Compound	Case	Theory	Remark	Height of the middle anion above the metals' mean at s = 5.61 Å [Å]
In2S3 (monolayer, structure type α-In2Se3)	at -1% biaxial strain, uniform polarization reversal at fixed lattice, starting with the fourfold metal below and sixfold above, s is the path length over all atoms	r2SCAN+rVV10	not checked against measurements	-0.37